Task: estimate the HSE06 hybrid DFT result for Zr$_2$TiCu [P4/mmm, tetragonal] (+2% biaxial strain in the (100) plane).
Answer: lowest zone-center optical phonon frequency (negative if imaginary) 113.4 1/cm

Task: estimate the MACE-MPA-0 (machine-learned potential) result for Au$_2$ZnSiS$_2$Se$_2$ [C2, monoclinic].
Answer: lowest zone-center optical phonon frequency (negative if imaginary) 13.19 1/cm

Q: What does DFT (PBEsol) give for Ca$_2$Pd$_2$Si [Immm, orthorhombic]?
A: The lowest zone-center optical phonon frequency (negative if imaginary) is 114.9 1/cm, the electron-phonon mass enhancement parameter λ is 0.404 and the mean free path of electrons at room temperature is 7.761 nm.

Task: estimate the DFT (PBEsol) result for Zr4GeSi [I422] (-1.5% biaxial strain in the (100) plane).
Answer: lowest zone-center optical phonon frequency (negative if imaginary) 136.8 1/cm

Q: What does r2SCAN meta-GGA give for ordered CuIn$_{0.5}$Al$_{0.5}$Te$_2$ [I$\bar{4}$2m, tetragonal]?
A: The lowest zone-center optical phonon frequency (negative if imaginary) is 52.60 1/cm, the orientation-averaged phonon thermal conductivity at room temperature is 8.258 W/(m·K), the κ$_L$ (⊥ c, 300 K) is 8.728 W/(m·K), the κ$_{ph}$ ∥ c at room temperature is 7.316 W/(m·K) and the Tr(κ$_L$)/3 at room temperature with zero isotopic mass variance is 8.390 W/(m·K).

Task: estimate the DFT (PBEsol) result for Mg$_2$GeO$_4$ [Fd$\bar{3}$m, cubic] (+3.6% uniaxial strain along [001]).
Answer: lowest zone-center optical phonon frequency (negative if imaginary) 188.3 1/cm, orientation-averaged phonon thermal conductivity at room temperature 24.28 W/(m·K), κ$_L$ (⊥ c, 300 K) 25.57 W/(m·K), κ$_{ph}$ ∥ c at room temperature 21.69 W/(m·K) and Tr(κ$_L$)/3 at room temperature with zero isotopic mass variance 25.08 W/(m·K)

Task: estimate the SevenNet-l3i5 (machine-learned potential) result for gamma′-Ni$_3$Al (+1.2% biaxial strain in the (110) plane).
Answer: lowest zone-center optical phonon frequency (negative if imaginary) 181.7 1/cm

Q: What does DFT (PBEsol) give for ordered Zn$_{0.5}$Cd$_{0.5}$Se [P$\bar{4}$m2, tetragonal]?
A: The lowest zone-center optical phonon frequency (negative if imaginary) is 37.29 1/cm.

Q: What does r2SCAN meta-GGA give for AgCr2BiF8 [I422]?
A: The lowest zone-center optical phonon frequency (negative if imaginary) is 62.84 1/cm.

Q: What does DFT (PBEsol) give for rutile SnO$_2$ (+1.2% shear strain between [001] and [110])?
A: The lowest zone-center optical phonon frequency (negative if imaginary) is 104.2 1/cm.

Q: What does HSE06 hybrid DFT give for ZnIr$_2$Sn$_2$ [P$\bar{3}$m1, trigonal]?
A: The lowest zone-center optical phonon frequency (negative if imaginary) is 73.83 1/cm.

Task: estimate the PET-OMat-S (machine-learned potential) result for Cu2ScAlS4 [I-42m, tetragonal].
Answer: lowest zone-center optical phonon frequency (negative if imaginary) 66.95 1/cm

Q: What does MACE-MPA-0 (machine-learned potential) give for SnHfSiGeO$_7$ [P1, triclinic]?
A: The lowest zone-center optical phonon frequency (negative if imaginary) is 56.53 1/cm.

Task: estimate the DFT-LDA result for KSiH$_3$ [P2$_1$/m, monoclinic].
Answer: lowest zone-center optical phonon frequency (negative if imaginary) 76.90 1/cm

Task: estimate the DFT (PBEsol) result for CsRbOsO$_2$F$_4$ [Cm, monoclinic].
Answer: lowest zone-center optical phonon frequency (negative if imaginary) 47.49 1/cm

Q: What does r2SCAN meta-GGA give for Cu$_2$GeS$_3$ [Imm2, orthorhombic] (-0.75% uniaxial strain along [010])?
A: The lowest zone-center optical phonon frequency (negative if imaginary) is 68.43 1/cm.